r2SCAN on HSE06 geometries gives the oxygen–vacancy complex (O(C)–v(Si)) in 3C-SiC (space group F-43m) (3C polytype, charge 0, spin 1, about C3v symmetry, nucleus: C with 4 Si at 1.88 to 1.91 Å, 2.98 Å from the atom with the most spin, mean of 3 alike) (remark: in a test radical the isotropic part was over 25% off the all-electron value) an isotropic ¹³C hyperfine coupling a of 6.38 MHz and an axial ¹³C hyperfine coupling b (A∥ = a + 2b) of 1.49 MHz.
B2GP-PLYP-D3(BJ)//ωB97X-D3(BJ) predicts that the gas-phase dissociative electron attachment e⁻ + SiI(OMe)3 → SiI(OMe)2 + OCH3⁻ (remark: not checked against measurements) has a thermochemical threshold energy at 0 K of 3.59 eV.
HISS predicts that interstitial O near the a-Al2O3/a-InGaZnO4 interface (0.8 Å into the amorphous InGaZnO4 from interface 1, bonded to 1 O at charge +2, bonded to 1 Al + 1 Ga + 1 Zn at charge -2, Fermi level at the VBM of amorphous InGaZnO4, against O2 molecules) (remark: one site in one model; includes a wider rearrangement of the stack; the defect moves or rebonds away from this site; not converged with the cell's size; not checked against measurements) has a formation energy (charge -1) of 3.57 eV and a formation energy (charge -2) of 4.56 eV.
ωB97M-V without VV10//ωB97X-D3(BJ) gives gaseous HfCl3(NH3) (name: amminetrichlorohafnium) a dipole moment of 5.69 D.
r2SCAN gives an interstitial fluorine atom in TiSi (space group Pnma) a relaxation volume (192-site supercell) of 10.9 Å³, a distance from the defect atom to the nearest Ti atom of 2.10 Å and a Bader charge of the F defect atom of -0.88 e.
rev-vdW-DF2 gives SiBr2Cl2* on Si-terminated C54-TiSi2(111) (remark: this method missed its lab check on binding energies) a harmonic free energy of adsorption at 10 Pa (200 °C) of 0.86 eV, a harmonic free energy of adsorption at 10 Pa (300 °C) of 1.12 eV and a harmonic free energy of adsorption at 10 Pa (400 °C) of 1.37 eV.
LAK on r2SCAN geometries gives an In atom (bonded to 5 O; to 6 O without the defect; 3.64 Å from the defect) at an O vacancy holding one H (charge +1; as H on metal; the missing O was bonded to 2 In and 1 Ga; nearest metals Ga at 1.8 Å, In at 2.6 Å, In at 2.6 Å, Ga at 2.9 Å and In at 3.6 Å) in amorphous In-Ga-O with In:Ga = 3:1 (remark: such values missed their lab check, which had only other elements; a learned potential made the glass; the sign means little, as η is near 1) a quadrupole coupling C_Q of ¹¹⁵In of 283 MHz.
rev-vdW-DF2 gives the reaction Mo(CH2CHCH2)Cp(CO)* → MoCp(CO)* + CH2CHCH2* on Mo(321) (remark: this method missed its lab check) an activation barrier from the adsorbed reactant of 0.48 eV.
PBEsol predicts that pseudomorphic Rh on Ta(110) (remark: the same calculation in r2SCAN+rVV10 missed its lab check on wetting) has an energy per atom to add monolayer 1 from the unstrained bulk metal (negative if it wets) of -0.71 eV, an energy per atom to add monolayer 2 from the unstrained bulk metal of 0.79 eV, an energy per atom to add monolayer 3 from the unstrained bulk metal of 0.24 eV, a change in surface energy from the first monolayer, against the bulk metal of -1.49 J/m², a binding energy per atom of the first monolayer against free atoms (positive if bound) of 7.38 eV and an energy per atom to bury the first monolayer under the substrate's top layer of 0.31 eV.
transition-state theory on r2SCAN+rVV10 gives a single Cl atom adsorbed on clean AlN(10-10) (remark: this method missed its lab check on barriers) a rate per path of hopping in the second easiest direction (25 °C) of 2.3e-17 s⁻¹, a rate per path of hopping in the second easiest direction (100 °C) of 1.8e-11 s⁻¹, a rate per path of hopping in the second easiest direction (250 °C) of 9.8e-05 s⁻¹ and a rate per path of hopping in the second easiest direction (400 °C) of 0.53 s⁻¹.
r2SCAN+rVV10 predicts that the reaction Si-O + H2 → Si-H + H-O of one molecule with one Si-O bond in phosphosilicate glass with one P to eight Si (modelled as Si32P4O74) (at one 1.63 Å bond picked as typical, with the attacked Si bonded to 4 O, and the leaving O to 2 Si at an angle of 130° to the bond, at the transition state) (remark: the glass is a bond-switching model) has an imaginary wavenumber with the rest of the glass held still of 1103 cm-1, a distance from the attacked Si to the leaving O of 1.89 Å, a distance from the attacked Si to the molecule's attacking H of 1.68 Å, a distance from the molecule's attacking H to the transferred H of 1.03 Å and a distance from the leaving O to the transferred H of 1.19 Å.
r2SCAN+rVV10 gives polar Pca2₁ Hf0.5Zr0.5O2 containing Gd on 6.25% of cation sites together with compensating O-site vacancies on 1.56% of O sites ((111) film, +2% biaxial strain, Hf15Zr15Gd2O63 SQS cell, single domain, axis 1 = long axis, axis 3 ∥ P (fluorite reference)) (remark: not checked against measurements) an elastic constant C44 of 79 GPa, an elastic constant C55 of 60 GPa and an elastic constant C66 of 98 GPa.
transition-state theory on optB88-vdW//r2SCAN+rVV10 gives the reaction SiMe2(tBu)(NMe2) → C8H20NSi* + H* (by C-H scission, with the H going to the surface's N; SiMe2(tBu)(NMe2) = (tert-butyl)(dimethylamino)dimethylsilane) on TiN(100) (clean surface) (10 Pa gas pressure, 1.16 nm² cell) (remark: r2SCAN+rVV10 missed its lab check on sticking probabilities; the product can fall back, so it assumes a further step that takes 1 s; with estimated vibrations) a log10 of the net rate per site in s⁻¹, ignoring competing reactions (150 °C) of -14.1, a log10 of the net rate per site in s⁻¹, ignoring competing reactions (250 °C) of -14.3, a log10 of the net rate per site in s⁻¹, ignoring competing reactions (350 °C) of -14.4 and a log10 of the net rate per site in s⁻¹, ignoring competing reactions (450 °C) of -14.4.
r2SCAN+rVV10 gives SiMe3(NHSiMe3) adsorbed on β-Si3N4(0001) with 6.0 F and 6.0 NH per nm² (molecular adsorbate, areal density 0.67 nm⁻²) a shortest nonbonded distance from adsorbate H to surface F of 2.27 Å.
r2SCAN+rVV10 predicts that tetragonal ZrO2 (P42/nmc) with cation sites 12.5% occupied by V and 3.12% vacant as charge compensation (cell and ions relaxed to zero stress, single Zr27V4O64 SQS cell) (remark: the tetragonal cell is distorted, and is tetragonal only on average) has a mean Bader charge of V of 2.32 e, a mean Bader charge of Zr of 2.69 e and a mean Bader charge of O of -1.28 e.
r2SCAN+rVV10 predicts that a substrate-free ZrO2 film with a thickness of 8 cation layers, cut parallel to the (011) plane of the polar Pca21 crystal (polar along c, each face carrying 1 NH3 per 38 Å² surface cell) (remark: not checked against measurements; includes the effect of the field from its faces' net charge; it may have no barrier to the lower form; only metastable) has an excess energy per surface area (mean of both faces, relative to the crystal and free NH3 at 0 K) of 1.384 J/m², an energy relative to the bulk monoclinic (P21/c) phase and free NH3 at 0 K of 443.4 meV per cation and an energy above the lowest structure found for this film of 69 meV per cation.